{"compound": "Ca2Ni4Ge3Si", "space_group": "P-4m2", "method": "r2SCAN", "resistivity–mean free path product along the worst axis [×10⁻¹⁶ Ω m²]": 26.2}
{"compound": "trigonal CmCu2P2", "space_group": "P-3m1", "method": "r2SCAN", "resistivity–mean free path product along the worst axis [×10⁻¹⁶ Ω m²]": 14.0, "degree of spin polarization of the current [%]": 54}
{"compound": "orthorhombic Sc6Zn5In", "space_group": "Immm", "method": "r2SCAN", "resistivity–mean free path product along the worst axis [×10⁻¹⁶ Ω m²]": 17.3}
{"compound": "trigonal BiPd2Se3", "space_group": "P-3m1", "method": "r2SCAN", "resistivity–mean free path product along the worst axis [×10⁻¹⁶ Ω m²]": 22.9}
{"compound": "Pt4B", "space_group": "P4/nmm", "method": "r2SCAN", "resistivity–mean free path product along the worst axis [×10⁻¹⁶ Ω m²]": 19.9}
{"compound": "triclinic Ni2Pt3", "space_group": "P-1", "method": "r2SCAN", "resistivity–mean free path product along the worst axis [×10⁻¹⁶ Ω m²]": 12.5, "degree of spin polarization of the current [%]": 24}
{"compound": "tetragonal Sr3ScZn4", "space_group": "P4/mmm", "method": "r2SCAN", "resistivity–mean free path product along the worst axis [×10⁻¹⁶ Ω m²]": 66.9}
{"compound": "hexagonal PdCu6Zn", "space_group": "P-6m2", "method": "r2SCAN", "resistivity–mean free path product along the worst axis [×10⁻¹⁶ Ω m²]": 10.7}
{"compound": "tetragonal LaCu2ZnGa", "space_group": "I-4m2", "method": "r2SCAN", "resistivity–mean free path product along the worst axis [×10⁻¹⁶ Ω m²]": 16.7}
{"compound": "monoclinic Zn2Ga5", "space_group": "C2/c", "method": "r2SCAN", "resistivity–mean free path product along the worst axis [×10⁻¹⁶ Ω m²]": 10.9}
{"compound": "monoclinic YAu3Al3", "space_group": "P21/m", "method": "r2SCAN", "resistivity–mean free path product along the worst axis [×10⁻¹⁶ Ω m²]": 34.2}
{"compound": "hexagonal SrTiGe3", "space_group": "P63/mmc", "method": "r2SCAN", "resistivity–mean free path product along the worst axis [×10⁻¹⁶ Ω m²]": 37.4, "degree of spin polarization of the current [%]": -23}
{"compound": "MnFeAl12", "space_group": "Amm2", "method": "r2SCAN", "resistivity–mean free path product along the worst axis [×10⁻¹⁶ Ω m²]": 58.4}
{"compound": "tetragonal Sr2Pd4P3", "space_group": "I-4m2", "method": "r2SCAN", "resistivity–mean free path product along the worst axis [×10⁻¹⁶ Ω m²]": 61.2}
{"compound": "monoclinic La2CoGe", "space_group": "P21/m", "method": "r2SCAN", "resistivity–mean free path product along the worst axis [×10⁻¹⁶ Ω m²]": 62.3}
{"compound": "orthorhombic Ti2Pd2Sn", "space_group": "Cmcm", "method": "r2SCAN", "resistivity–mean free path product along the worst axis [×10⁻¹⁶ Ω m²]": 31.1, "degree of spin polarization of the current [%]": -13}